tetragonal P42/nmc ZrO2 with Er substituting 6.25% of the cation sites and charge-compensating vacancies on 1.56% of the O sites (in-plane cell vectors of the polar phase's (111) plane scaled by +2% biaxial strain, own orientation of lowest energy, one special quasi-random Zr30Er2O63 cell) was studied in r2SCAN+rVV10 (remark: the tetragonal cell is distorted, and is tetragonal only on average), where its mean Born effective charge of Er equals 3.97 e, its mean Born effective charge of Zr equals 5.35 e and its mean Born effective charge of O equals -2.67 e.

Pca2₁ Hf0.5Zr0.5O2 with 6.25% Er on cation sites, compensated by vacancies on 1.56% of O sites (film orientation (001), +2% biaxial strain, Hf15Zr15Er2O63 simulation cell, one quasi-random structure) was studied in r2SCAN+rVV10, where its mean Born effective charge of Er equals 3.91 e, its mean Born effective charge of Hf equals 5.21 e, its mean Born effective charge of Zr equals 5.28 e and its mean Born effective charge of O equals -2.62 e.